First-principles data

A neutral H vacancy defect (10-fold site) in HfVH4 in R-3m (simulation box of 24 atoms) was studied in PBE, where its DOS within ~0.4 eV of E_F equals 0.499 states/eV per atom, its DOS spin polarization near E_F equals 8.89 %, its total spin moment per cell equals 3.973 Bohr magnetons and its largest single-site spin moment (m_max) equals 0.952 Bohr magnetons.

W substituting for Mo in ZrMoN2 in P-6m2 (25% W) was studied in PBEsol, where its DOS within ~0.4 eV of E_F equals 0.411 states/eV per atom.

Within PBEsol, a neutral Si vacancy in a sheet of Pb3SiC2 (24-atom cell) is found to have a DOS within ~0.4 eV of E_F of 0.364 states/eV per atom.

A neutral Ru vacancy (site 1 of 5) in Ru5Pt3 in Pmm2 (32-atom cell) was studied in r2SCAN, where its DOS within ~0.4 eV of E_F equals 1.146 states/eV per atom.

Within PBEsol, Se on the C site in Hf4C3N in Pm-3m (1 of 12 replaced) (remark: doubtful: the k-mesh, or the interpolation on it, may be too coarse) is found to have a DOS within ~0.4 eV of E_F of 0.197 states/eV per atom.

Within WC, WMoSi4 in P4/mmm is found to have a DOS within ~0.4 eV of E_F of 0.129 states/eV per atom.

Ga substituting for Si (site 1 of 2) in Mn3Fe3Si2 in P-6m2 (25% Ga) was studied in PBEsol, where its DOS within ~0.4 eV of E_F equals 1.048 states/eV per atom, its DOS spin polarization near E_F equals 4.93 %, its total spin moment per cell equals 18.1 Bohr magnetons and its largest single-site spin moment (m_max) equals 1.595 Bohr magnetons.

Within PBEsol, a neutral P interstitial in In3P2As in P-3m1 (24-atom cell) is found to have a DOS within ~0.4 eV of E_F of 0.346 states/eV per atom.

The neutral Ga self-interstitial in LaPd2Ga3 in P6/mmm (simulation box of 36 atoms) was studied in r2SCAN, where its DOS within ~0.4 eV of E_F equals 0.350 states/eV per atom.

Within LDA, Rh2Co2NiPtAl6 in Imm2 is found to have a DOS within ~0.4 eV of E_F of 0.533 states/eV per atom, a DOS spin polarization near E_F of 1.36 % and a largest single-site spin moment (m_max) of 0.362 Bohr magnetons.

A neutral O vacancy defect in LiTi2O4 in I41/amd (simulation box of 28 atoms) was studied in r2SCAN, where its DOS within ~0.4 eV of E_F equals 0.365 states/eV per atom.

TaFe2 in Fd-3m was studied in LAK, where its DOS within ~0.4 eV of E_F equals 0.810 states/eV per atom, its DOS spin polarization near E_F equals 36.06 % and its largest single-site spin moment (m_max) equals 2.375 Bohr magnetons.

A neutral Nb vacancy defect in NbSe2 in P63/mmc (simulation box of 24 atoms) was studied in PBE+D3(BJ), where its DOS within ~0.4 eV of E_F equals 0.593 states/eV per atom.

Within PBEsol, In on the Si site in TiVSiGe in Pmm2 (25% In substitution) is found to have a DOS within ~0.4 eV of E_F of 0.775 states/eV per atom.

Within PBEsol, Ge on the Si site (next to 3 Ni and 6 Pd) in PdNiSi in P-62m (11.1% Ge substitution) is found to have a DOS within ~0.4 eV of E_F of 0.279 states/eV per atom.

Within PBEsol, Sb on the Sn site in SnMoS2Se2 in P3m1 (1 of 4 replaced) is found to have a DOS within ~0.4 eV of E_F of 0.231 states/eV per atom.